Simulation summary

## monoclinic lutetia (space group #12)
r2SCAN results
bulk elastic modulus: 171 GPa
experiment: Lu2O3 (Ia-3): bulk modulus 139 GPa (293 K)

## BaCu(CO$_3$)$_2$ (space group #2)
r2SCAN results
bulk elastic modulus: 40 GPa

## intermetallic Nb$_5$W$_4$Mn (space group #123)
r2SCAN results
bulk elastic modulus: 201 GPa

## Ca6SeS5 (space group C2/m)
r2SCAN results
bulk elastic modulus: 60 GPa

## VNi2Pd (space group I4/mmm)
r2SCAN results
bulk elastic modulus: 214 GPa

## intermetallic YCuZnGa$_2$ (space group #119)
r2SCAN results
bulk elastic modulus: 96 GPa

## intermetallic HfNiRh$_2$ (space group #123)
r2SCAN results
bulk elastic modulus: 215 GPa

## Ag$_5$PS$_4$Cl$_2$ (space group #38)
r2SCAN results
bulk elastic modulus: 50 GPa

## intermetallic Ir$_3$Ga$_7$ (space group #229)
r2SCAN results
bulk elastic modulus: 133 GPa

## intermetallic RbAu$_4$In$_6$ (space group #187)
r2SCAN results
bulk elastic modulus: 64 GPa

## intermetallic Ta$_3$Nb$_2$Au (space group #123)
r2SCAN results
bulk elastic modulus: 197 GPa

## MoMn2B4 (space group Immm)
r2SCAN results
bulk elastic modulus: 260 GPa